DFT results

Within HISS, ordered PdSi0.5Ge2.5P2 (space group P1, triclinic) is found to have an energy of mixing from PdSi3P2 and PdGe3P2 in the P1 structure of 17.66 meV/atom.